DFT results

| Crystal | Symmetry | Case | Method | Result |
|---|---|---|---|---|
| tetragonal MnCo4Ga5 | P4/mmm, tetragonal | (1 1 0) face, 4.0 Å film | r²SCAN | surface energy 1.4 J/m2 |
| orthorhombic Mn2PtNi5 | Pbam, orthorhombic | neutral missing platinum atom, 32-atom cell | PBEsol | average outward displacement of the defect's nearest neighbors -0.061 angstrom; greatest distance moved by any host atom 0.139 angstrom |